Simulation summary

crystal & symmetry & case & method & remark & result & expt. \\
\hline
NiPd$_{2}$Zn & P4/mmm & - & DFT-PBE & doubtful & magnetization M 0.08 μB/atom & - \\
ZrCrGe$_{2}$ & Immm & - & DFT-PBE & - & mean atomic volume 16.1 Å³ per atom & - \\
AgSbTeSe & R3m & - & PET-OMAD-S (machine-learned potential) & - & mean atomic volume 24.8 Å³ per atom & - \\
Pd$_{2}$Ni$_{2}$SiGe$_{3}$ & Pm & biaxially strained by +2.4% in the (001) plane & DFT-PBEsol & - & mean atomic volume 14.6 Å³ per atom & - \\
InScAsCl & R3m & - & rev-vdW-DF2 & - & conduction-band effective mass 1.17 mₑ & - \\
InGaO$_{3}$ & R32 & - & DFT (LDA) & - & calculated bandgap 1.51 eV & InGaO3 (β-Ga2O3 type, C2/m): band gap 3.3 eV (approximate) \\
Ruddlesden–Popper Sr$_{4}$Ti$_{3}$O$_{10}$ & - & uniaxial ε_[100] = +1.6%, ε$_{⊥}$ = 0 & DFT-PBEsol & - & conduction-band effective mass 0.61 mₑ & - \\
AlB$_{2}$N$_{3}$ & Fmm2 & - & r2SCAN+rVV10 & - & E$_{f}$ -1.19 eV/atom & - \\
KLaO$_{2}$ & R$\bar{3}$m & biaxially strained by +2.4% in the (10$\bar{1}$0) plane & DFT-PBE & - & conduction-band effective mass 0.48 mₑ & - \\
CsAuTe & Pmma & biaxially strained by -3.6% in the (001) plane & DFT-PBEsol & - & energy relative to the unstrained structure 8.400 meV/atom; mean in-plane stress σ$_{∥}$ (positive = tensile) -1.056 GPa & - \\
EuTiO3 & Pm-3m & -1% uniaxial strain along [110] & DFT-PBE & - & largest local magnetic moment (spin contribution) 6.495 Bohr magnetons; energy relative to the unstrained structure 1.012 meV/atom; tension-positive uniaxial stress -2.463 GPa & - \\
Ba$_{2}$PbTi$_{3}$O$_{9}$ & P4/mmm & at 5 gigapascals & DFT-r2SCAN & - & mean atomic volume 12.3 Å³ per atom & - \\
CoZnO$_{2}$ & Cm & biaxially strained by -0.75% in the (001) plane & DFT-PBEsol & - & unit cell dimension a 5.428 Å; lattice parameter b 3.159 Å; lattice parameter c 5.581 Å; theoretical density 5.724 g/cc; mean nearest-neighbor separation 1.923 Å; shortest O nearest-neighbour distance 1.900 Å & - \\
AgCu$_{5}$Sn$_{2}$ & Pmm2 & - & DFT (LDA) & - & calculated bandgap 0.00 eV & - \\
CoAuC2 & Amm2 & on the lattice of CoCuC2 & DFT-PBE & - & mean density of states in a window of roughly ±0.2 eV centred on E$_{F}$ 0.564 states/eV per atom; average electron speed at the Fermi level 2.973 10⁵ m/s; spin polarization near the Fermi level -17.57 %; largest local magnetic moment (spin contribution) 0.671 Bohr magnetons & - \\
ScLuAl2O6 & P21/c & at 9 GPa & DFT-PBEsol & - & mean atomic volume 10.3 Å³ per atom & - \\